Compound & Space group & System & Theory & Remark & Result \\
\hline
gas-phase ligand exchange Ni(acac)2 + Al(CH3)3 → Ni(acac)(CH3) + Al(acac)(CH3)2 & - & acac: acetylacetonate & PBE0-D3(BJ)//ωB97X-D3(BJ) & not checked against measurements; a ground state's spin is unsure & enthalpy change from the isolated reactants to the transition state of step 2 of 2 on the S = 1 surface at 298 K -44.3 kJ/mol \\
the reaction Al(CH3)3* → Al(CH3)2* + CH3* on Pt(111) & - & - & harmonic transition-state theory on rev-vdW-DF2 & this method missed its lab check on barriers; a bond is so stretched that an adsorbate may be little more than its pieces; a reactant or product has no intact minimum; further bonds break past the saddle & log10 of the forward rate coefficient in s⁻¹ at 200 °C 12.0; log10 of the forward rate coefficient in s⁻¹ at 300 °C 12.1; log10 of the forward rate coefficient in s⁻¹ at 400 °C 12.2 \\
zinc-blende GaAs & F-43m & Mg on Ga's site next to N on As's site, charge -1, atom: Mg with 1 N at 2.12 Å and 3 As at 2.62 Å, part of the defect & HSE06 ΔSCF on r²SCAN geometries & such values missed their lab check, which had only other elements; one k-point can split like atoms by about 0.3 eV; the frozen core may make Mg's shifts 10 to 20% too large & Mg 2p binding energy minus that of magnesium substituting for gallium in charge state -1 0.66 eV \\
amorphous In-Ga oxide (In:Ga = 2:1) & - & In atom (with a share of the trapped electrons; neighbours O at 2.17, 2.21, 2.26, 2.32 and 2.36 Å; nearest metal In at 2.87 Å; 2.81 Å from the defect) at interstitial H (charge -1; as a hydroxyl; nearest metals Ga at 2.4 Å, In at 2.5 Å, In at 2.7 Å, In at 2.7 Å and In at 2.8 Å) & DFT (r2SCAN) & not checked against measurements; a learned potential made the glass; metals trap two of the electrons, and in HSE06 such forms are almost never as stable as charge +1; without the cell's charged background, about 0.2 eV higher per unit of positive charge; with the core hole its sign may differ & In 1s XPS binding energy shift (initial-state approximation) referenced to the mean of all In sites in the defect-free film 0.21 eV; initial-state In 1s core-level shift (CLS) from the same atom's binding energy in the pristine structure 0.37 eV \\
atomic P on the N-terminated ε-TaN(10-11) surface & - & 1.2 P atoms per nm², energetically preferred site & r²SCAN+rVV10 on rescaled rev-vdW-DF2 geometries & the same calculation in rev-vdW-DF2 missed its lab check on pure metals & binding energy of P to the surface with respect to gaseous PH₃ minus 3/2 H₂ (negative when exothermic) -2.13 eV \\
amorphous HfO2 on amorphous InGaZn4O7 & - & O atom (bonded to 1 Ga at 1.97 Å, 2 Zn at 1.98 to 2.06 Å and 1 In at 2.14 Å; 2.6 Å from the defect's centre; 3.5 Å into the amorphous InGaZn4O7 from the interface) at an O vacancy (charge 0; 2.7 Å into the amorphous InGaZn4O7 from the interface) in a stack & HSE06 ΔSCF & atoms' shifts narrowly missed their lab check; one small model of the interface & O 1s binding energy shift with respect to the same atom without the defect -0.36 eV \\
MoSi2 & I4/mmm & B migration by the interstitial mechanism, in the slowest direction, within the (001) plane & r²SCAN + harmonic transition-state theory & not checked against measurements; most of the impurity would be trapped at vacancies, so a measured diffusivity would be lower & log₁₀[D(100 °C)/(m² s⁻¹)] -42.4; log₁₀[D(400 °C)/(m² s⁻¹)] -26.2; log₁₀[D(800 °C)/(m² s⁻¹)] -18.6; Arrhenius activation energy Ea of diffusion at 400 °C 2.70 eV; log10 of the diffusion pre-exponential factor D0 (m²/s) at 400 °C -5.9 \\
4H-carborundum & P6₃mc & vacancy–Si defect pair (V_C–Si_C), kk configuration on C sites, total magnetic moment 0 μ_B for q = +2 and 1 μ_B for q = +1 & hybrid DFT (HSE06) & such values missed their lab check & emission FWHM at 0 K for electron capture in charge state +2 0.36 eV; free-to-bound emission linewidth at 0 K (hole capture in charge state +1) 0.37 eV \\
HfSSe/HfS₂ van der Waals bilayer sliding from AbC AcB to AbC BaC stacking, upper HfSSe layer with Se facing HfS₂, S facing vacuum and Hf in between & - & stacking notation starts at the bottom, capitals mark anions, common in-plane lattice imposed on the layers & optB86b-vdW & not checked against measurements & lattice parameter a 3.640 Å; change in the electrostatic potential offset (upper vacuum plateau minus lower) -124.0 mV; 2D ferroelectric polarization (half the magnitude of the out-of-plane dipole change per area on switching) 0.549 pC/m \\
amorphous Ga-Zn oxide (Ga:Zn = 2:1) & - & Zn atom (bonded to 4 O; 3.13 Å from the defect) at interstitial H (charge -1; as a hydroxyl; nearest metals Ga at 2.4 Å, Ga at 2.6 Å, Ga at 2.9 Å, Zn at 3.0 Å and Ga at 3.1 Å) & LAK on r²SCAN geometries & such values missed their lab check; a learned potential made the glass; metals trap two of the electrons & ⁶⁷Zn quadrupolar coupling constant C_Q 36.2 MHz \\
Ge(C₂H₄NO₂)₂(OH)₄²⁻ ion in water solution & - & octahedral, singlet, ligand bound by 2 amine N; ligand, in any protonation state: glycinate & ωB97M-V/SMD//B3LYP-D4 with 12 explicit outer waters & - & total charge on the outer waters from IAO population analysis -0.71 e \\
Si-Si bond of the silicon cluster model SiH₃-SiH₃ undergoing oxidation by H₂O₂ in aqueous solution & - & microsolvated by 4 additional H2O, c(etchant) = 1 mol/L, oxidation in multiple steps & r²SCAN-D4/SMD//B3LYP-D4 & this method missed its lab check & Gibbs free energy barrier at 25 °C (largest rise from the reactants or any preceding minimum) 84.4 kJ/mol; common logarithm of the transition-state theory (TST) rate per bond per second in 1 molar etchant at 25 °C -2.0 \\
bare rutile TiO2(110) & - & ordered monolayer of the carboxylic acid C12H24O3 (R-COOH → RCOO* + H*, R = 11-hydroxyundecyl, H* on a surface anion) & r²SCAN+rVV10 on rev-vdW-DF2 geometries & this kind of calculation missed its lab check; sensitive to the slab's thickness; at one density or more, not every molecule is bonded to the surface; at one density or more, protons moved, so the layer isn't quite the equation's product & surface density that minimises the energy per adsorbed molecule (2.61, 3.49 and 5.23 compared) 2.61 molecules/nm² \\
wurtzite gallium mononitride & P6₃mc & Sn–Mn defect pair (Sn_Ga–Mn_Ga), charge +1, spin 2, about C1 symmetry, nucleus: N with 2 Ga at 1.94 to 1.95 Å, 1 Sn at 2.02 Å and 1 Mn at 2.06 Å, 2.06 Å from the atom with the most spin & PBEsol on HSE06 geometries & - & isotropic part of the nitrogen-14 hyperfine tensor 5.39 MHz; dipolar hyperfine coupling T of ¹⁴N (A∥ = A_iso + 2T) 0.82 MHz; ¹⁴N quadrupole coupling constant e²qQ/h -1.41 MHz; local spin population from Voronoi analysis 0.103 electrons \\
BiSbTe3 & P2/m & W on Bi's site, an ordered alloy & r²SCAN+rVV10 with HSE06 band edges & a charge may not be stable; a further charge may be stable; this method missed its lab check & highest stable charge state 3 e; q_min (lowest stable charge state) 0.00 e \\
a single Hf adatom at a B step (with a triangular microfacet) of Cu(111) & - & - & transition-state theory on r²SCAN+rVV10 & this method missed its lab check on barriers; the adatom is metastable, as it's lower once it enters or rearranges the surface & Γ_edge per path for hops along the step foot at 25 °C 3.7e+08 s⁻¹; Γ_edge per path for hops along the step foot at 100 °C 1.9e+09 s⁻¹; Γ_edge per path for hops along the step foot at 250 °C 1.3e+10 s⁻¹; Γ_edge per path for hops along the step foot at 400 °C 3.8e+10 s⁻¹ \\
pre-reactive complex for the protonolysis reaction RhF₆ + CH₃SH → Rh(CH₃S)F₅ + HF in the gas phase & - & S = 3/2 & r²SCAN-D4//ωB97X-D3(BJ) & not checked against measurements & relative enthalpy ΔH at 298 K (isolated reactants taken as zero) -123.8 kJ/mol \\
reaction SiH3CH3* → CH3* + SiH3* on Si-terminated MnP-type RhSi(011) (axes b < a < c) precovered with 10.1 F per nm² & - & slab cell with a surface area of 1.58 nm² & harmonic transition-state theory on optB88-vdW//rev-vdW-DF2 & the same calculation in rev-vdW-DF2 missed its lab check on clean surfaces' barriers; the surface itself rearranges; the layer rearranges into a lower form than its reference; the layer has a lower arrangement that the search missed; the saddle has no imaginary mode on a rigid slab; counts from the reactant's rearranged layer; the top may be too high, as its layer is in a higher form than the reactant's; may include a further rebuilding of the surface & log10 of the forward rate coefficient in s⁻¹ at 200 °C -7.0; log10 of the forward rate coefficient in s⁻¹ at 300 °C -3.7; log10 of the forward rate coefficient in s⁻¹ at 400 °C -1.5 \\
bare TiN(100) & - & C atom (in C9H21O3Ti; bonded to 3 H and C; one of 6 alike) of the adsorbed product of the step Ti(OiPr)4 → Ti(OiPr)3* + OiPr*, coverage 0.86 per nm² & PBEsol ΔSCF on r²SCAN+rVV10 geometries & its lab check passed, but had no case like this; not fully relaxed in its magnetic state; the product may have lower forms; the hole is probably overscreened in this small cell & BE(C 1s) relative to the Fermi edge with single-line experimental calibration 286.04 eV \\
Si₃N₄/Al₀.₂₅Ga₀.₇₅N system (polar Al₀.₂₅Ga₀.₇₅N orientations) & - & N atom (bonded to 2 Al at 1.80 to 1.81 Å and 1 Ga at 1.84 Å; 0.0 Å from the defect's centre; 0.9 Å into the Al0.25Ga0.75N from the interface at the N face (000-1) of Al0.25Ga0.75N) at an N dangling bond (backed by two Al and one Ga) (charge -1; 0.9 Å into the Al0.25Ga0.75N from the interface at the N face (000-1) of Al0.25Ga0.75N) in a stack & PBEsol ΔSCF on HSE06 geometries & atoms' shifts narrowly missed their lab check; one small model of the interface & EB(N 1s) − ⟨EB⟩(N 1s inside defect-free Al₀.₂₅Ga₀.₇₅N) -1.84 eV; N 1s core-level shift in the initial-state approximation, relative to the average for atoms inside the Al₀.₂₅Ga₀.₇₅N in the absence of the defect -2.02 eV; contribution of final-state effects to the nitrogen 1s XPS peak shift from the mean position inside the Al₀.₂₅Ga₀.₇₅N without the defect 0.18 eV \\
tetragonal germanium oxide & - & vacancy–Si defect pair (V_O–Si_Ge), ground-state configuration in each charge state & DD-r²SCAN & not checked against measurements & trap level Et − Ev (0/+2) 3.38 eV; pressure coefficient of the energy separation from the VBM up to the (+2/0) level -2 meV/GPa; d(EC − ET)/dp, +2/0 level 54 meV/GPa \\
adsorbate-free Co (0001) facet & - & surface Co atom (bonded to 9 Co, and to O and C of the adsorbate; 0.1 Å above the adsorbate-free surface's top heavy atom) beside the adsorbed product of the step W(CO)5* → W(CO)4* + CO* (earlier: W(CO)6 dissociates at its bond to CO), 1.19 nm⁻² coverage & r²SCAN+rVV10 & the product may have lower forms & length of the shortest cobalt–cobalt bond 2.44 Å; max. Co-Co bond distance 2.50 Å; bond length between surface Co and adsorbate O 2.13 Å; bond length between surface Co and adsorbate C 2.41 Å \\
ordered ZnSe₀.₂₅S₀.₇₅ & P-43m & Se-site C, alloy with an ordered atomic arrangement & hybrid DFT (HSE06) & the host's gap may be too narrow & trap level Et − Ev (-2/-1) 1.77 eV; trap depth Ec − Et (-2/-1) 1.26 eV \\
gold (Au) & Fm-3m & Na diffusing by the vacancy mechanism, occupying the Au lattice site, associated with a missing Au atom & PBEsol on r²SCAN geometries & the same calculation in r2SCAN missed its lab check on differences between solutes & activation energy for diffusion including vacancy formation, thermal equilibrium vacancies 1.27 eV; extrinsic diffusion activation energy (fixed vacancy concentration) 0.61 eV \\